Simulation summary

## bond scission of adsorbed SiF3CH3 that gives CH3* and SiF3* on Si-terminated MoSi2(112) with the tetragonal crystal structure
harmonic transition-state theory on RPBE//rev-vdW-DF2 results
remark: the reactant is unbound in this method, so this means little
log10 of the forward rate coefficient in s⁻¹ at 200 °C: -7.4
log10 of the forward rate coefficient in s⁻¹ at 300 °C: -4.1
log10 of the forward rate coefficient in s⁻¹ at 400 °C: -1.7

## surface reaction cyclo[C(C)CCHCHCH]* → CHCHCHC(C)C* over the Ni/Si-terminated (111) plane of NiSi
harmonic transition-state theory on RPBE//rev-vdW-DF2 results
remark: the surface itself rearranges
log10 of the forward rate coefficient in s⁻¹ at 200 °C: -6.0
log10 of the forward rate coefficient in s⁻¹ at 300 °C: -2.7
log10 of the forward rate coefficient in s⁻¹ at 400 °C: -0.3

## HCHO* dissociation into CH2* and O* on the Si-terminated C49-TiSi2(021) surface (a < c < b)
harmonic transition-state theory on r2SCAN+rVV10//rev-vdW-DF2 results
remark: the same calculation in rev-vdW-DF2 missed its lab check on barriers; the surface itself rearranges
log10 of the forward rate coefficient in s⁻¹ at 200 °C: 6.7
log10 of the forward rate coefficient in s⁻¹ at 300 °C: 7.9
log10 of the forward rate coefficient in s⁻¹ at 400 °C: 8.7

## reaction CHCHCO* + O* → CCHCO* + OH* on the Ru(0001) surface
harmonic transition-state theory on r2SCAN+rVV10//rev-vdW-DF2 results
remark: the same calculation in rev-vdW-DF2 missed its lab check on barriers
log10 of the forward rate constant in s⁻¹ at 200 °C, per site at unit coverages: -3.2
log10 of the forward rate constant in s⁻¹ at 300 °C, per site at unit coverages: -0.3
log10 of the forward rate constant in s⁻¹ at 400 °C, per site at unit coverages: 1.7
log10 of the backward rate constant in site⁻¹ s⁻¹ at 300 °C and unit coverages: 4.2

## elementary step Al(CH3)3F* + * → Al(CH3)2F* + CH3* on Mo(321)
harmonic transition-state theory on optB88-vdW//rev-vdW-DF2 results
remark: the same calculation in rev-vdW-DF2 missed its lab check on barriers; a bond is so stretched that an adsorbate may be little more than its pieces; the barrier may be far too high, as the path may not begin at the reactant's lowest pose; the path may not begin at the reactant's pose
log10 of the forward rate coefficient in s⁻¹ at 200 °C: 10.4
log10 of the forward rate coefficient in s⁻¹ at 300 °C: 10.9
log10 of the forward rate coefficient in s⁻¹ at 400 °C: 11.3

## the reaction IrO(acac)* → Ir(acac)* + O* on Ir(111), acac: acetylacetonate
harmonic transition-state theory on optB88-vdW//rev-vdW-DF2 results
remark: the same calculation in rev-vdW-DF2 missed its lab check on barriers
log10 of the forward rate coefficient in s⁻¹ at 200 °C: 6.8
log10 of the forward rate coefficient in s⁻¹ at 300 °C: 8.0
log10 of the forward rate coefficient in s⁻¹ at 400 °C: 8.8
log10 of the backward rate constant in site⁻¹ s⁻¹ at 300 °C and unit coverages: 9.0

## reaction Rh(acac)(CO)2* → Rh(acac)(CO)* + CO* on Rh(111) precovered with 1.3 acac per nm², 1.57 nm² cell, acac: acetylacetonate
harmonic transition-state theory on optB88-vdW//rev-vdW-DF2 results
remark: the same calculation in rev-vdW-DF2 missed its lab check on clean surfaces' barriers; may be too fast, as any rise to the separated fragments isn't counted
log10 of the forward rate coefficient in s⁻¹ at 200 °C: 9.5
log10 of the forward rate coefficient in s⁻¹ at 300 °C: 10.2
log10 of the forward rate coefficient in s⁻¹ at 400 °C: 10.8
log10 of the reactive uptake coefficient at 300 °C, excluding site blocking by the layer: 0.0

## elementary step Al(C2H5)2Cl* → Al(C2H5)2* + Cl* at the Al/Rh-terminated (110) surface of RhAl
harmonic transition-state theory on rev-vdW-DF2 results
remark: this method missed its lab check on barriers
log10 of the forward rate coefficient in s⁻¹ at 200 °C: 11.4
log10 of the forward rate coefficient in s⁻¹ at 300 °C: 11.9
log10 of the forward rate coefficient in s⁻¹ at 400 °C: 12.2
log10 of the backward rate constant in site⁻¹ s⁻¹ at 300 °C and unit coverages: 12.0
log10 of the reactive sticking coefficient at 300 °C: 0.0

## elementary step Al(CH3)F* → Al(CH3)* + F* at the Al/Ir-terminated (110) surface of IrAl
harmonic transition-state theory on rev-vdW-DF2 results
remark: this method missed its lab check on barriers
log10 of the forward rate coefficient in s⁻¹ at 200 °C: 3.9
log10 of the forward rate coefficient in s⁻¹ at 300 °C: 5.5
log10 of the forward rate coefficient in s⁻¹ at 400 °C: 6.7
log10 of the backward rate constant in site⁻¹ s⁻¹ at 300 °C and unit coverages: 11.8

## reaction Ti(N(CH3)2)2(NH)Cl2* → Ti(N(CH3)2)2(NH)Cl* + Cl* on N/Ti-terminated TiN(100)
harmonic transition-state theory on optB88-vdW//rev-vdW-DF2 results
remark: the same calculation in rev-vdW-DF2 missed its lab check on barriers
log10 of the forward rate coefficient in s⁻¹ at 200 °C: 7.1
log10 of the forward rate coefficient in s⁻¹ at 300 °C: 8.2
log10 of the forward rate coefficient in s⁻¹ at 400 °C: 8.9
log10 of the backward rate constant in site⁻¹ s⁻¹ at 300 °C and unit coverages: 5.9

## reaction Ti(Cp)* + H* → Ti* + CpH* on Al-terminated Al3Ti(110)
harmonic transition-state theory on r2SCAN+rVV10//rev-vdW-DF2 results
remark: the same calculation in rev-vdW-DF2 missed its lab check on barriers; the saddle is only one stage's, and another may be higher; DFT didn't follow the whole path
log10 of the forward rate constant in s⁻¹ at 200 °C, per site at unit coverages: -21.1
log10 of the forward rate constant in s⁻¹ at 300 °C, per site at unit coverages: -15.3
log10 of the forward rate constant in s⁻¹ at 400 °C, per site at unit coverages: -11.2
log10 of the backward rate constant in site⁻¹ s⁻¹ at 300 °C and unit coverages: 6.5

## decomposition of *Al(CH3)3 to *Al(CH3)2 and *CH3 over Al-terminated θ-CuAl2(001) already covered by 8.2 Cl adatoms per nm², 1.46 nm² cell
harmonic transition-state theory on RPBE//rev-vdW-DF2 results
remark: the surface itself rearranges; the layer rearranges into a higher form than its reference, and a lower one may exist; may be too fast, as any rise to the separated fragments isn't counted; the reactant is unbound in this method, so this means little
log10 of the forward rate coefficient in s⁻¹ at 200 °C: 4.3
log10 of the forward rate coefficient in s⁻¹ at 300 °C: 5.9
log10 of the forward rate coefficient in s⁻¹ at 400 °C: 7.0

## Ta(NH2)F* → TaF* + NH2* on the N-terminated ε-TaN(10-11) surface
harmonic transition-state theory on optB88-vdW//rev-vdW-DF2 results
remark: the same calculation in rev-vdW-DF2 missed its lab check on barriers
log10 of the forward rate coefficient in s⁻¹ at 200 °C: 6.1
log10 of the forward rate coefficient in s⁻¹ at 300 °C: 7.3
log10 of the forward rate coefficient in s⁻¹ at 400 °C: 8.1
log10 of the backward rate constant in site⁻¹ s⁻¹ at 300 °C and unit coverages: 6.4

## dissociation of adsorbed CNH into CN* and H* on Al-terminated RuAl(100)
harmonic transition-state theory on r2SCAN+rVV10//rev-vdW-DF2 results
remark: the same calculation in rev-vdW-DF2 missed its lab check on barriers; a much lower path may exist
log10 of the forward rate coefficient in s⁻¹ at 200 °C: 0.9
log10 of the forward rate coefficient in s⁻¹ at 300 °C: 3.2
log10 of the forward rate coefficient in s⁻¹ at 400 °C: 4.8
log10 of the backward rate constant in site⁻¹ s⁻¹ at 300 °C and unit coverages: -1.0

## AlF3_ad → AlF2_ad + F_ad on Al-terminated γ-TiAl (110)
harmonic transition-state theory on r2SCAN+rVV10//rev-vdW-DF2 results
remark: the same calculation in rev-vdW-DF2 missed its lab check on barriers; the slab's lower magnetic state isn't used
log10 of the forward rate coefficient in s⁻¹ at 200 °C: 4.4
log10 of the forward rate coefficient in s⁻¹ at 300 °C: 5.9
log10 of the forward rate coefficient in s⁻¹ at 400 °C: 7.0
log10 of the backward rate constant in site⁻¹ s⁻¹ at 300 °C and unit coverages: 10.6
log10 of the reactive sticking coefficient at 300 °C: 0.0

## SiFN(CH3)2* → N(CH3)2* + SiF* reaction on silicon-terminated PtSi(011) (axes b < a < c)
harmonic transition-state theory on rev-vdW-DF2 results
remark: this method missed its lab check on barriers
log10 of the forward rate coefficient in s⁻¹ at 200 °C: 7.4
log10 of the forward rate coefficient in s⁻¹ at 300 °C: 8.4
log10 of the forward rate coefficient in s⁻¹ at 400 °C: 9.1
log10 of the backward rate constant in site⁻¹ s⁻¹ at 300 °C and unit coverages: 6.7

## the reaction Mo(N(CH3)2)(NH3)* → Mo(HN(CH3)2)(NH2)* on Mo/N-terminated β-Mo2N(001)
harmonic transition-state theory on rev-vdW-DF2 results
remark: this method missed its lab check on barriers
log10 of the forward rate coefficient in s⁻¹ at 200 °C: -0.2
log10 of the forward rate coefficient in s⁻¹ at 300 °C: 2.3
log10 of the forward rate coefficient in s⁻¹ at 400 °C: 4.1
log10 of the reverse rate constant in s⁻¹ at 300 °C: 1.5